At the HSE06 hybrid DFT level, Ga2Li2ScCa in P-3m1 (biaxially strained by +4.5% in the (0001) plane) shows a density of states within about 0.2 eV of the Fermi level of 0.491 states/eV per atom, an energy relative to the unstrained cell of 30.03 meV/atom and a mean in-plane stress, positive in tension of 4.614 GPa.
At the PBEsol+SOC level, Fe5Ni in P2/m shows a density of states within about 0.2 eV of the Fermi level of 1.022 states/eV per atom, a largest spin moment on one atom of 2.535 μB and a largest orbital moment on one atom, in size of 0.061 μB.
According to HSE06 hybrid DFT, AlInMg in Imma (remark: doubtful) has a density of states within about 0.2 eV of the Fermi level of 0.384 states/eV per atom.
According to DFT (PBEsol), In2PdY3 in P-3m1 has a density of states within about 0.2 eV of the Fermi level of 0.807 states/eV per atom, a shear modulus (Hill average) of 18.16 GPa, a Young's modulus (Hill average) of 50.38 GPa, an elastic constant C11 of 105.1 GPa, an elastic constant C12 of 66.85 GPa and an elastic constant C13 of 50.90 GPa.
At the DFT (PBEsol) level, A15 AuV3 (biaxially strained by -2.4% in the (001) plane) (remark: doubtful: the average over energy may be far from the value at the Fermi level itself, and can even change the other way) shows a density of states within about 0.2 eV of the Fermi level of 1.673 states/eV per atom.
At the SCAN level, AlTi2C in R3m shows a density of states within about 0.2 eV of the Fermi level of 0.334 states/eV per atom and a mean Fermi velocity of 4.369 10⁵ m/s.
According to WC, BaTiAs2 in P63/mmc (on the lattice of BaHfAs2) has a density of states within about 0.2 eV of the Fermi level of 0.314 states/eV per atom.
At the r2SCAN meta-GGA level, Pd5Ga in P-62m (remark: doubtful) shows a density of states within about 0.2 eV of the Fermi level of 0.733 states/eV per atom.
According to r2SCAN meta-GGA, Cd3SnSeTe3 in R3m has a density of states within about 0.2 eV of the Fermi level of 0.024 states/eV per atom.
According to DFT (PBEsol), IrPd3GeSi3 in R3 has a density of states within about 0.2 eV of the Fermi level of 0.355 states/eV per atom.
At the DFT (PBEsol) level, AlCuMg2 in Amm2 shows a density of states within about 0.2 eV of the Fermi level of 0.325 states/eV per atom, a mean Fermi velocity of 8.840 10⁵ m/s, a shear modulus (Hill average) of 34.65 GPa, a Young's modulus (Hill average) of 87.56 GPa, a Drude plasma energy (mean over directions) of 6.804 eV and a resistivity times mean free path, ρλ (mean over directions) of 10.84 10⁻¹⁶ Ω m².
At the MS-PBEl level, B1 ZrC (biaxially strained by -1.5% in the (110) plane) shows a density of states within about 0.2 eV of the Fermi level of 0.142 states/eV per atom, an energy relative to the unstrained cell of 9.853 meV/atom and a mean in-plane stress, positive in tension of -7.893 GPa.
According to r2SCAN meta-GGA, ZrTi4N4 in I4/m has a density of states within about 0.2 eV of the Fermi level of 0.469 states/eV per atom.
According to HSE06 hybrid DFT, Li2Pt3 in P-3m1 has a density of states within about 0.2 eV of the Fermi level of 0.257 states/eV per atom.
According to DFT-LDA, NbB4 in Immm (at the lattice parameters of CrB4) has a density of states within about 0.2 eV of the Fermi level of 0.250 states/eV per atom.
According to DFT (PBEsol), Ta2WSiC4 in P3m1 (+1.6% biaxial strain in the (0001) plane) has a density of states within about 0.2 eV of the Fermi level of 0.510 states/eV per atom, an energy relative to the unstrained cell of 6.234 meV/atom and a mean in-plane stress, positive in tension of 4.574 GPa.
According to r2SCAN+SOC, Pd2Ca2Si in Immm (at the lattice parameters of La2Pd2Si) (remark: doubtful) has a density of states within about 0.2 eV of the Fermi level of 0.510 states/eV per atom.
At the r2SCAN+D3(BJ) level, Cu3CdRh2 in Cmmm (at the lattice parameters of Rh2CdZn3) shows a density of states within about 0.2 eV of the Fermi level of 1.020 states/eV per atom.
At the MS-B86bl level, TaFeIr2 in I-4m2 (remark: not the ground state) shows a density of states within about 0.2 eV of the Fermi level of 0.845 states/eV per atom, a mean Fermi velocity of 2.733 10⁵ m/s, a spin polarisation near the Fermi level of 25.38 % and a largest spin moment on one atom of 2.369 μB.
According to DFT-LDA, IrNbTaTi in F-43m has a density of states within about 0.2 eV of the Fermi level of 0.756 states/eV per atom and a mean Fermi velocity of 3.669 10⁵ m/s.
At the r2SCAN meta-GGA level, trigonal BaSi2 in P-3m1 (-2.4% axial strain in the [0001] direction) shows a density of states within about 0.2 eV of the Fermi level of 0.332 states/eV per atom, a mean Fermi velocity of 5.786 10⁵ m/s, an energy relative to the unstrained cell of 3.577 meV/atom and a uniaxial stress, positive in tension of -1.658 GPa.
At the HSE06 hybrid DFT level, W2GaCuO6 in R3 (ε_biax = +1.6% in the (0001) plane, all other strains zero) shows a density of states within about 0.2 eV of the Fermi level of 0.397 states/eV per atom, an energy relative to the unstrained cell of 6.830 meV/atom and a mean in-plane stress, positive in tension of 6.189 GPa.
At the SCAN level, SrMg2InGe in I4mm shows a density of states within about 0.2 eV of the Fermi level of 0.262 states/eV per atom.
According to HSE06 hybrid DFT, Cu5Nb in F-43m (at the lattice parameters of ZrCu5) has a density of states within about 0.2 eV of the Fermi level of 0.367 states/eV per atom.
According to HSE06 hybrid DFT, WC-type TaC (under +1.12% shear between [11-20] and [1-100]) has a density of states within about 0.2 eV of the Fermi level of 0.659 states/eV per atom, a mean Fermi velocity of 4.433 10⁵ m/s, an energy relative to the unstrained cell of 0.878 meV/atom and a shear stress of 2.188 GPa.
At the HSE06 hybrid DFT level, Mn4TiSc in F-43m (remark: doubtful) shows a density of states within about 0.2 eV of the Fermi level of 0.234 states/eV per atom, a spin polarisation near the Fermi level of -2.18 % and a largest spin moment on one atom of 1.727 μB.
At the v2-sregTM level, BiPtBaO6 in P312 (-0.5% axial strain in the [11-20] direction) shows a density of states within about 0.2 eV of the Fermi level of 0.874 states/eV per atom.
According to HSE06 hybrid DFT, Zn4Cu3Ti in P4/mmm has a density of states within about 0.2 eV of the Fermi level of 0.459 states/eV per atom.
According to WC, ZnRh2Cd in Fm-3m has a density of states within about 0.2 eV of the Fermi level of 0.885 states/eV per atom.
According to DFT-LDA, CuZr3Hf2 in P4/mmm has a density of states within about 0.2 eV of the Fermi level of 1.176 states/eV per atom.
At the MS-B86bl level, Rh3Al5 in P4mm shows a density of states within about 0.2 eV of the Fermi level of 0.434 states/eV per atom.
At the DFT-LDA level, PbSn3Co2 in Fmm2 shows a density of states within about 0.2 eV of the Fermi level of 0.527 states/eV per atom.